DFT results

Q: What does r²SCAN+SOC give for In2GeSTe2 (P3m1)?
A: The electronic DOS in a window of about ±0.4 eV centered on the Fermi energy is 0.291 states/eV per atom.

Q: What does MS1 give for CaRhFeAsP (C2)?
A: The electronic DOS in a window of about ±0.4 eV centered on the Fermi energy is 0.373 states/eV per atom.

Task: estimate the DFT-PBEsol result for Al(Zn) (site 4 of 4) in ordered BeZn2Se0.5Te2.5 (Cm) (substitution level 1/12) (remark: doubtful).
Answer: substitution energy E_sub 1.18 eV

Task: estimate the SG4 result for the (100) surface of Au4InSi (P-1) (8.9 Å film) (remark: doubtful: the cells may differ in a second way, such as a distortion that only some of them made, so their differences needn't come from the stated change).
Answer: electronic DOS in a window of about ±0.2 eV centered on the Fermi energy 0.361 states/eV per atom

Task: estimate the DFT-PBEsol result for SrCa2Te3(010) surface (Immm) (film 9.6 angstroms in thickness).
Answer: specific surface energy 0.34 J m⁻²

Q: What does DFT (r2SCAN) give for Cs2KAu3C6 (C2/m)?
A: The heat of formation is 0.07 eV per atom.

Q: What does MACE-MPA-0 (machine-learned potential) give for Zr3Co2RhCu3Si6 (F222)?
A: The bulk modulus B0 is 161 GPa.

Q: What does BEEF-vdW give for MnAl6Si2(10-10) surface (P-62m) (film 5.9 angstroms in thickness) (remark: doubtful: it includes the strain energy of another functional's geometry)?
A: The specific surface energy is 1.05 J m⁻².

Q: What does MACE-MPA-0 (machine-learned potential) give for CoIn2(100) surface (Fddd) (film 3.9 angstroms in thickness)?
A: The specific surface energy is 0.88 J m⁻².

Task: estimate the DFT (r2SCAN) result for Mn(Cu) in Cu2CdGeS3Te (Cm) (substitution level 1/8) (remark: doubtful: the moment doesn't fit the electron count, so bands are partly filled on this k-mesh).
Answer: total magnetization of the cell 4.193 Bohr magnetons and max. atomic spin moment ms 4.180 Bohr magnetons

Task: estimate the DFT-PBEsol result for Sc2Sn (P4/nmm).
Answer: calculated E_gap 0.00 eV

Q: What does DFT (r2SCAN) give for Fe4CoNiSn6 (Immm) (remark: doubtful)?
A: The heat of formation is 0.06 eV per atom.

Q: What does HSE06+D3(BJ) give for Bi3SbAs4Se4 (Cm)?
A: The calculated E_gap is 0.00 eV.

Q: What does DFT-PBEsol give for neutral Na(Ni) in Na2NiSnO4 (P2/m) (calculated in a cell of 32 atoms)?
A: The calculated largest eigenvalue gap in the neighborhood of the Fermi level is 0.578 eV and the calculated gap between the highest occupied and lowest unoccupied levels is 0.080 eV.

Q: What does DFT (r2SCAN) give for neutral v(Ta) in MgTaPd6 (P4/mmm) (calculated in a cell of 32 atoms)?
A: The electronic DOS in a window of about ±0.4 eV centered on the Fermi energy is 0.738 states/eV per atom.

Q: What does DFT-PBEsol give for Fe2Pd4Ni5 (C2/m)?
A: The electronic DOS in a window of about ±0.4 eV centered on the Fermi energy is 1.030 states/eV per atom, the DOS spin polarization near EF is -50.74 % and the max. atomic spin moment ms is 2.935 Bohr magnetons.

Task: estimate the hybrid DFT (HSE06) result for the (10-10) surface of β-Cr2N (P-31m) (8.2 Å film) (remark: doubtful: it includes the strain energy of another functional's geometry).
Answer: specific surface energy 2.35 J m⁻²

Q: What does MACE-MPA-0 (machine-learned potential) give for Cr2Pt6B (Fm-3m)?
A: The lowest zone-center optical phonon frequency (negative if imaginary) is 51.14 cm⁻¹.

Task: estimate the r²SCAN+D3(BJ) result for a 2D sheet of ordered HfSe1.25Te0.75 (Pm) (1-layer slab).
Answer: VBM depth below vacuum 5.17 eV

Task: estimate the hybrid DFT (HSE06) result for Cl(S) in ordered Mg0.5Hg0.5S (I-42d) (substitution level 1/16) (remark: doubtful: it includes the strain energy of another functional's geometry).
Answer: substitution energy E_sub 0.43 eV

Task: estimate the DFT-PBEsol result for Sr6PtBi2 (P-62m).
Answer: bulk modulus B0 31 GPa

Q: What does hybrid DFT (HSE06) give for Ir substituting for Si in B20 NiSi (P213) (1 in 16) (remark: doubtful: it includes the strain energy of another functional's geometry)?
A: The substitution energy E_sub is -1.73 eV.

Task: estimate the sX-LDA result for neutral v(Y) (17-fold site) in Y3Ru2Al9 (Immm) (calculated in a cell of 42 atoms).
Answer: electronic DOS in a window of about ±0.4 eV centered on the Fermi energy 0.420 states/eV per atom

Q: What does WC give for WNi2Si3 (Pmc21)?
A: The electronic DOS in a window of about ±0.4 eV centered on the Fermi energy is 0.257 states/eV per atom.